First-principles data

We ran HSE06//r2SCAN+rVV10 on the reaction OH(surface) + HCl(g) → Cl(surface) + H2O(g) on GaN(0001), with OH on three in four of the top Ga atoms and H2O on the rest, after replacing 5.7 OH per nm² by Cl (1.05 nm² cell) (remark: not checked against measurements; a rebuilt layer, which a real surface needn't reach; the polar slab has an unscreened field; the starting surface has a lower form) and found that its mean ΔE_rxn from zero up to this coverage is -0.47 eV and its average reaction energy from 2.9 per nm² to this coverage is -0.41 eV.

We ran r2SCAN+rVV10 on a free-standing (010) film of 8 cation layers cut from polar orthorhombic (Pca21) HfO2 (polar axis c, in-plane lattice relaxed, with areas as cut, bare) (remark: not checked against measurements) and found that its lower principal in-plane strain from the bulk's lattice (positive if tensile) is -0.51 %, its higher principal in-plane strain from the bulk's lattice (positive if tensile) is 0.76 % and its energy gained by relaxing the in-plane lattice is 2.4 meV per cation.

When the aqueous conversion of [Cu(C5H7O2)(H2O)] (trigonal planar, singlet, ligand bound by 2 carbonyl O) to [Cu(C5H7O2)(H2O)2] (tetrahedral, singlet, ligand bound by 2 carbonyl O) (balanced by liquid water; ligand, in any protonation state: acetylacetonate) is calculated with ωB97M-V/SMD//B3LYP-D4 with 12 explicit outer waters and a learned potential's vibrations (remark: not checked against measurements; unsure by about 10 kJ/mol), the standard Gibbs free energy change at 25 °C is 2.0 kJ mol⁻¹.

When the aqueous conversion of [Sn(NH3)(H2O)5]²⁺ (distorted pentagonal pyramidal, singlet) to [Sn(NH3)(H2O)4]²⁺ (square pyramidal, singlet) (atom balance closed with H2O(liq)) is calculated with r2SCAN-D4/SMD//B3LYP-D4 with no outer waters (remark: not checked against measurements), the standard Gibbs free energy change at 25 °C is -2.6 kJ mol⁻¹.